First-principles data

1. Bi1 O28 Si8 Ti7 (C2): HSE energy of formation -2.9 eV/atom
2. Gd2Ni2Al (Immm): r²SCAN elongation of the equilibrium shape 1.06, flatness of the equilibrium shape 1.113, share of the equilibrium shape on its main form of face 41 %, mean surface energy of the equilibrium shape 1.28 J/m², formation energy of a 5 nm particle -0.275 eV per atom, sphericity of the equilibrium shape 0.95